We ran r²SCAN+U on trigonal CsNpVCl$_6$ [P312] and found that its normalized first moment of the occupied V 3d projected density of states about the VBM is -0.89 eV, its occupation n_3p per Cl atom is 5.5 and its normalized first moment of the occupied Cl 3p projected density of states about the VBM is -3.40 eV. We ran r²SCAN+U+rVV10 on trigonal RbTlNiCl$_6$ [P312] and found that its normalized first moment of the occupied Ni 3d projected density of states about the VBM is -2.77 eV, its occupation n_3p per Cl atom is 5.5 and its normalized first moment of the occupied Cl 3p projected density of states about the VBM is -1.42 eV. When Cu6MnTaS8 [P-4m2] is calculated with r2SCAN meta-GGA, the normalized first moment of the occupied S 3p projected density of states about the VBM is -3.75 eV. When monoclinic Cu$_2$HfTe$_2$Se [C2/m] is calculated with r2SCAN meta-GGA, the normalized first moment of the occupied Te 5p projected density of states about the VBM is -3.34 eV, the occupation n_4p per Se atom is 4.6 and the normalized first moment of the occupied Se 4p projected density of states about the VBM is -3.90 eV. We ran r²SCAN+rVV10 on orthorhombic AmICl [Pnma] and found that its normalized first moment of the occupied Cl 3p projected density of states about the VBM is -5.25 eV. When monoclinic Rb$_2$SrUSe$_4$ [P2/m] is calculated with r²SCAN+rVV10, the normalized first moment of the occupied Se 4p projected density of states about the VBM is -2.24 eV. When orthorhombic RbCeNiS$_3$ [Cmcm] is calculated with r²SCAN+rVV10, the normalized first moment of the occupied Ni 3d projected density of states about the VBM is -1.70 eV, the occupation n_3p per S atom is 4.7 and the normalized first moment of the occupied S 3p projected density of states about the VBM is -2.91 eV. When Rb2TiBr5Cl [I4mm] is calculated with r²SCAN+rVV10, the normalized first moment of the occupied Cl 3p projected density of states about the VBM is -2.32 eV. We ran r²SCAN+rVV10 on rhombohedral Hg$_2$SnBr$_2$ [R-3m] and found that its normalized first moment of the occupied Br 4p projected density of states about the VBM is -3.72 eV. When orthorhombic RbPtPaTe$_3$ [Cmcm] is calculated with r²SCAN+rVV10, the normalized first moment of the occupied Pa 5f projected density of states about the VBM is -1.37 eV, the occupation n_5s per Te atom is 1.7, the normalized first moment of the occupied Te 5s projected density of states about the VBM is -11.47 eV, the occupation n_5p per Te atom is 4.3 and the normalized first moment of the occupied Te 5p projected density of states about the VBM is -3.11 eV. We ran r2SCAN meta-GGA on triclinic CuAu$_2$PS$_4$ [P1] and found that its normalized first moment of the occupied S 3p projected density of states about the VBM is -4.23 eV. When Ba3InAs3 [Pnma] is calculated with r²SCAN+rVV10, the normalized first moment of the occupied As 4s projected density of states about the VBM is -9.48 eV, the occupation n_4p per As atom is 4.5 and the normalized first moment of the occupied As 4p projected density of states about the VBM is -1.31 eV. We ran r²SCAN+rVV10 on rhombohedral Bi$_4$Po$_3$S$_3$ [R3m] and found that its normalized first moment of the occupied S 3p projected density of states about the VBM is -2.78 eV. We ran r²SCAN+U+rVV10 on monoclinic Fe$_2$SbBr$_8$ [C2/m] and found that its normalized first moment of the occupied Br 4p projected density of states about the VBM is -2.28 eV. We ran r²SCAN+rVV10 on CrSbSe3 [P21/m] and found that its normalized first moment of the occupied Se 4p projected density of states about the VBM is -3.58 eV. We ran r²SCAN+rVV10 on monoclinic SrLaAgS$_3$ [P2$_1$/m] and found that its normalized first moment of the occupied S 3p projected density of states about the VBM is -2.30 eV. We ran r²SCAN+rVV10 on BaPbMgBr6 [P-31c] and found that its normalized first moment of the occupied Br 4p projected density of states about the VBM is -1.51 eV. We ran r2SCAN meta-GGA on monoclinic Ag$_3$GaS$_3$ [P2$_1$/c] and found that its normalized first moment of the occupied S 3p projected density of states about the VBM is -3.20 eV. When monoclinic Ba$_2$CrNbS$_6$ [C2/m] is calculated with r2SCAN meta-GGA, the normalized first moment of the occupied S 3p projected density of states about the VBM is -2.34 eV. When triclinic C$_{18}$H$_9$Cl$_3$FeI$_2$ [P-1] is calculated with r²SCAN+rVV10, the normalized first moment of the occupied I 5p projected density of states about the VBM is -2.79 eV, the occupation n_3p per Cl atom is 5.0 and the normalized first moment of the occupied Cl 3p projected density of states about the VBM is -4.52 eV. When cubic RbAg$_3$HfSe$_4$ [P-43m] is calculated with r²SCAN+rVV10, the normalized first moment of the occupied Se 4p projected density of states about the VBM is -2.43 eV. When rhombohedral HgSbI$_3$ [R-3] is calculated with r²SCAN+rVV10, the normalized first moment of the occupied I 5p projected density of states about the VBM is -2.49 eV. We ran r²SCAN+rVV10 on Ba2CeCu2Se5 [C2/m] and found that its normalized first moment of the occupied Cu 3d projected density of states about the VBM is -2.05 eV, its occupation n_4p per Se atom is 4.9 and its normalized first moment of the occupied Se 4p projected density of states about the VBM is -2.65 eV. When monoclinic CsBiBeTe$_3$ [P2$_1$/m] is calculated with r²SCAN+rVV10, the normalized first moment of the occupied Te 5s projected density of states about the VBM is -10.33 eV, the occupation n_5p per Te atom is 4.5 and the normalized first moment of the occupied Te 5p projected density of states about the VBM is -1.80 eV. We ran r²SCAN+rVV10 on Rb3Tl2InCl6 [C2/m] and found that its normalized first moment of the occupied In 5s projected density of states about the VBM is -1.92 eV, its occupation n_5p per In atom is 0.7, its occupation n_3p per Cl atom is 5.6 and its normalized first moment of the occupied Cl 3p projected density of states about the VBM is -2.14 eV. We ran r²SCAN+rVV10 on tetragonal CuGa$_3$As$_2$Te$_2$ [P-4m2] and found that its normalized first moment of the occupied As 4s projected density of states about the VBM is -11.67 eV, its occupation n_4p per As atom is 3.6, its normalized first moment of the occupied As 4p projected density of states about the VBM is -3.78 eV, its occupation n_5s per Te atom is 1.7, its normalized first moment of the occupied Te 5s projected density of states about the VBM is -11.89 eV and its occupation n_5p per Te atom is 4.4. When TlCoCl3 [P63/mmc] is calculated with r²SCAN+U, the normalized first moment of the occupied Cl 3p projected density of states about the VBM is -1.92 eV. We ran r²SCAN+rVV10 on tetragonal AuInS$_2$ [I-42m] and found that its normalized first moment of the occupied S 3p projected density of states about the VBM is -2.67 eV. When monoclinic In$_5$Se$_5$Cl [P2$_1$/m] is calculated with r²SCAN+rVV10, the normalized first moment of the occupied Cl 3p projected density of states about the VBM is -3.44 eV. When K2TlAgCl6 [No. 14] is calculated with r²SCAN+rVV10, the normalized first moment of the occupied Ag 4d projected density of states about the VBM is -2.05 eV, the occupation n_3p per Cl atom is 5.5 and the normalized first moment of the occupied Cl 3p projected density of states about the VBM is -2.34 eV. When triclinic BaAg$_2$SiSe$_3$S [P1] is calculated with r²SCAN+rVV10, the normalized first moment of the occupied Se 4p projected density of states about the VBM is -3.57 eV, the occupation n_3p per S atom is 4.9 and the normalized first moment of the occupied S 3p projected density of states about the VBM is -3.99 eV. When tetragonal PbPdCl$_4$ [I-4m2] is calculated with r²SCAN+rVV10, the normalized first moment of the occupied Cl 3p projected density of states about the VBM is -2.57 eV.